Computed values

Si on Al's site next to Ti on Al's site in wurtzite AlN (P63mc) (charge 0, spin 1, about C1 symmetry, nucleus: Al with 4 N at 1.83 to 1.91 Å, 3.14 Å from the atom with the most spin) was studied in DFT-HSE06 (remark: the isotropic part lacks core polarization), where its smallest-magnitude principal value of the ²⁷Al hyperfine tensor equals 6.29 MHz, its aluminum-27 A-tensor principal value ranked second by magnitude equals 6.68 MHz and its largest-magnitude principal value of the ²⁷Al hyperfine tensor equals 8.44 MHz.
A zinc–hafnium defect pair (Zn_Al–Hf_Al) in alpha-aluminum(III) oxide (charge -1, spin 1/2, about C1 symmetry, nucleus: Al with 6 O at 1.85 to 2.00 Å, 3.52 Å from the atom with the most spin) was studied in DFT-HSE06 (remark: the isotropic part lacks core polarization), where its smallest-magnitude principal value of the ²⁷Al hyperfine tensor equals 23.6 MHz, its aluminum-27 A-tensor principal value ranked second by magnitude equals 23.9 MHz and its largest-magnitude principal value of the ²⁷Al hyperfine tensor equals 27.9 MHz.